Computed values

transition-state theory on HSE06-D3(BJ)//r2SCAN+rVV10 predicts that the reaction Zn-O-H* + SiH3(NiPr2) → Zn-O-SiH3* + HNiPr2 (next cycle's ligand exchange; following O-H* + ZnMe2 → O-ZnMe* + CH4 and then O-ZnMe* + H2O → O-Zn(OH)* + CH4; the grafted Zn is bonded to one O and one OH of the surface) on α-cristobalite SiO2(101) with 4.9 single silanols per nm² (1.63 nm² cell) (remark: r2SCAN+rVV10 missed its lab check on barriers; a barrierless path may exist; a lower path may exist; the reference surface relaxed to a lower form) has a log10(k/s⁻¹) from the adsorbed state at 100 °C of 4.7, a log10(k/s⁻¹) from the adsorbed state at 200 °C of 6.3, a log10(k/s⁻¹) from the adsorbed state at 300 °C of 7.4 and a log10(k/s⁻¹) from the adsorbed state at 400 °C of 8.1.
transition-state theory on HSE06-D3(BJ)//r2SCAN+rVV10 gives the etch step (*N)2(*NH)SiH + HCl(g) → (*N)2(*NH)SiCl + H2(g) (HCl replacing H) on (0001) surface of β-Si3N4 terminated by NH2 (6.0 nm⁻²) and NH (6.0 nm⁻²) (1.50 nm² cell) (remark: r2SCAN+rVV10 missed its lab check on barriers; a higher saddle may lie on the way; a proton is already shared or passed in the adsorbed state) a log10(k/s⁻¹) for barrier crossing from the adsorbed state at 25 °C of -19.1, a log10(k/s⁻¹) for barrier crossing from the adsorbed state at 250 °C of -5.1 and a log10(k/s⁻¹) for barrier crossing from the adsorbed state at 600 °C of 2.5.
transition-state theory on r2SCAN+rVV10 predicts that the etch step (*Ge)GeH2(OH) + HF(g) + H2O(g) → *GeH + GeH2F(OH)(g) + H2O(g) (HF breaking the last Ge-Ge back bond, with H2O as the proton's relay) on Ge(111), with one H on each top Ge atom (1.25 nm² cell) (remark: this method missed its lab check on barriers) has a log10(k/s⁻¹) for barrier crossing from the adsorbed state at 25 °C of -15.1, a log10(k/s⁻¹) for barrier crossing from the adsorbed state at 250 °C of -3.6 and a log10(k/s⁻¹) for barrier crossing from the adsorbed state at 600 °C of 2.5.
transition-state theory on rev-vdW-DF2//r2SCAN+rVV10 predicts that the reaction Sb(CH3)3(g) → Sb(CH3)2* + CH3* (dissociative adsorption) at neighbouring atoms of two dimers in one row (bare Si and bare Si) on Si(001)-(2×1):H surface, apart from the reacting sites (2.36 nm² cell) (remark: r2SCAN+rVV10 missed its lab check on barriers) has a log10(k/s⁻¹) from the adsorbed state at 400 °C of 3.8, a log10(k/s⁻¹) from the adsorbed state at 600 °C of 5.8, a log10(k/s⁻¹) from the adsorbed state at 800 °C of 7.1 and a log10(k/s⁻¹) from the adsorbed state at 1000 °C of 8.0.
transition-state theory on RPBE//r2SCAN+rVV10 gives the reaction GaCH3* → Ga* + CH3* (decomposition of an adsorbed fragment; the group's CH3 moves to a surface Ge atom that is bonded to its site) bridging neighbouring atoms of two dimers in one row (Si and Si) on otherwise clean Si0.5Ge0.5(001)-(2×1) strained to the Si lattice constant (−2.0%) (2.36 nm² cell) (remark: r2SCAN+rVV10 missed its lab check on barriers; one random arrangement of the alloy; the reference surface relaxed to a lower form) a log10[k(400 °C)/s⁻¹] of 4.6, a log10[k(600 °C)/s⁻¹] of 6.5, a log10[k(800 °C)/s⁻¹] of 7.7 and a log10[k(1000 °C)/s⁻¹] of 8.5.